InN3Sc2 (space group P-3m1, no. 164) was studied in GGA-PBEsol, where its frequency of the lowest Γ-point optical mode (negative values denote imaginary frequencies) equals 78.55 cm⁻¹, its direction-averaged optical dielectric constant equals 9.697 and its static refractive index n(0) averaged over directions equals 3.114. Within MEAM (force field), CoNiAl2 (space group P4/mmm) (at 4 GPa) (remark: doubtful: it relaxed to a cell whose proportions differ from the given one's by over 8%) is found to have an average volume per atom of 11.6 Å³/atom. Within GGA-PBE, Ge6MnRu6Sc4 (space group Im-3m, no. 229) is found to have a maximum site-projected spin moment of 2.640 μ_B. Within GFN1-xTB (tight binding), ordered PbSe0.25S0.25Te0.5 (space group P4/mmm, no. 123) ([001]–[110] shear strain: +1.5%) is found to have an E_strained − E_unstrained of 0.292 meV/atom and a shear stress component of 0.220 GPa. Ag3Al8Cu (space group C222, no. 21) ((001) biaxial strain, ε = -1.6%) was studied in GGA-PBE, where its average volume per atom equals 16.9 Å³/atom. Fe9PdPt2 (space group P4/mmm, no. 123) was studied in PET-OMat-S (machine-learned potential), where its formation energy from the elements equals -0.03 eV per atom. Within PET-OMat-S (machine-learned potential), FeMnNi5Ru (space group Pmm2, no. 25) is found to have a formation energy from the elements of -0.03 eV per atom. AlCl6Cs2Cu (space group Fm-3m, no. 225) was studied in r²SCAN, where its average volume per atom equals 24.8 Å³/atom. Within GGA-PBEsol, HgMn2SeTe2 (space group P3m1, no. 156) (remark: not the ground state) is found to have an average volume per atom of 29.6 Å³/atom. Within r²SCAN, vanadium(IV) oxide(R) is found to have an average DOS within approximately ±0.2 eV of the Fermi level of 0.467 states/eV per atom, a spin polarization around the Fermi energy of 100 % and a maximum site-projected spin moment of 1.134 μ_B. Within GGA-PBEsol, zinc-blende tantalum(IV) carbide is found to have a formation energy from the elements of -0.06 eV per atom. Measurements on TaC (Fm-3m) find a formation enthalpy of -143.6 kJ/mol (298 K). Within PBEsol+D3(BJ), AlAs2Ga2P (space group I-4m2, no. 119) ((100) biaxial strain, ε = -2.4%) is found to have an average electron effective mass of 0.35 m_0. fluorite-type cobalt disilicide ((001) biaxial strain, ε = -0.8%) was studied in GGA-PBEsol (remark: without LO-TO splitting), where its highest phonon wavenumber at q = 0 (without LO–TO splitting) equals 350 cm⁻¹. Within GW (G0W0@PBE), AlO6Pb2Ta (space group P4/mmm, no. 123) is found to have a theoretical minimum vertical band gap of 2.848 eV. A-type lutetium sesquioxide (space group P-3m1, no. 164) (ε_biax = +1.5% in the (0001) plane, all other strains zero) was studied in HSE06@PBE, where its theoretical minimum vertical band gap equals 5.609 eV. When unstrained Lu2O3 (Ia-3) is measured, the band gap is 5.5 eV. BiSe4Ta (space group P-6m2, no. 187) was studied in SCAN (remark: doubtful: it includes the strain energy of another functional's geometry), where its formation energy from the elements equals -0.27 eV per atom.